Simulation summary

r2SCAN on HSE06 geometries predicts that the V$_\text{Ti}$ defect in anatase TiO$_2$ (charge -3, spin 1/2, about C2v symmetry, nucleus: Ti with 6 O at 1.80 to 2.16 Å, 1.98 Å from the atom with the most spin, mean of 2 alike) (remark: this charge is never the stable one; in a test radical the isotropic part was over 25% off the all-electron value) has an isotropic ⁴⁷Ti hyperfine coupling a of 6.65 MHz and an axial ⁴⁷Ti hyperfine coupling b (A∥ = a + 2b) of -0.22 MHz.